First-principles data

HgGe2SnTe5 (P3m1) by optB88-vdW -> formation energy -0.08 eV atom⁻¹
monoclinic W$_{2}$Mo$_{2}$Se$_{7}$Te (Pm) by PBE+D3(BJ) -> formation energy -0.55 eV atom⁻¹
rhombohedral Pb$_{3}$Si$_{3}$N$_{8}$ (R3) by PET-OMat-S (machine-learned potential) -> formation energy 0.21 eV atom⁻¹
orthorhombic VSi (Cmmm) by PBE+D2 (remark: doubtful: it includes the strain energy of another functional's geometry) -> formation energy -0.33 eV atom⁻¹
orthorhombic RhFe (Cmmm) by vdW-DF2 (remark: doubtful: it includes the strain energy of another functional's geometry) -> formation energy 0.28 eV atom⁻¹
Au3AgSn4 (Pmma) by MACE-MPA-0 (machine-learned potential) -> formation energy -0.13 eV atom⁻¹
TaWAl (P-6m2) by PBEsol -> formation energy 0.22 eV atom⁻¹
CsRbSbTlCl6 (F-43m) by PET-MAD-S 1.6 (machine-learned potential) -> formation energy -1.57 eV atom⁻¹
monoclinic Sc$_{2}$Sb$_{2}$S$_{3}$Te$_{3}$ (Cm) by LAK (remark: doubtful: it includes the strain energy of another functional's geometry) -> formation energy -0.91 eV atom⁻¹
orthorhombic HfTi$_{2}$NbSi$_{4}$ (Pmmm) by LAK (remark: doubtful: it includes the strain energy of another functional's geometry) -> formation energy -0.35 eV atom⁻¹
orthorhombic CoNiCu (Imm2) by PET-OMat-S (machine-learned potential) -> formation energy 0.09 eV atom⁻¹
orthorhombic Ge$_{2}$TeSe (Pmc2$_{1}$) by rVV10 -> formation energy -0.15 eV atom⁻¹